Calculated properties

According to HSE, an O vacancy near the interface of amorphous Al2O3 on ZnO(11-20) (2.3 Å into the ZnO from interface 1, total charge 0, reaction: the O vacancy + H2 → 2 H on its cations) (remark: one path at one site in one model; more than one step, with one saddle converged; not checked against measurements) has an energy of the transition state with respect to the neutral site plus free H2 of 2.11 eV.

According to RPBE, an O vacancy near the interface of Al2SiO5 on GaN(0001) (2.4 Å into the amorphous Al2SiO5 from interface 1, the Ga face, (0001), of GaN against Al2SiO5, total charge 0, reaction: Si-Si + H2 → Si-H + H-Si) (remark: one path at one site in one model; not checked against measurements) has an energy of the transition state with respect to the neutral site plus free H2 of 2.10 eV and a FS energy referenced to the separated reactants, neutral site and gas-phase H2 of -0.04 eV.

According to HISS, a normal As-As bond close to the interface between Al2O3 and the As-terminated GaAs(001) surface (1.5 Å into the GaAs from interface 2, the lower As-terminated (001) face of GaAs against Al2O3, total charge 0, reaction: among the atoms of As-As + H2, a step that breaks As-As, As-H, As-H, O-Al and Al-H and forms As-H, As-H and As-H) (remark: one path at one site in one model; a more direct path may be much lower; an end point may not be fully relaxed; more than one step, with one saddle converged; r2SCAN's zero-point terms may not suit the hybrids; not checked against measurements) has an energy of the transition state with respect to the neutral site plus free H2 of 1.13 eV.

At the RPBE level, a-La2O3/a-SiO2 interface with a nearby oxygen vacancy (2.4 Å into the amorphous La2O3 from interface 1, total charge 0, reaction: the O vacancy + H2 → 2 H on its cations) (remark: one path at one site in one model; a doubtful saddle; no saddle lies above both ends; a lower spin state wasn't relaxed; not checked against measurements) shows an energy of the transition state with respect to the neutral site plus free H2 of 0.44 eV.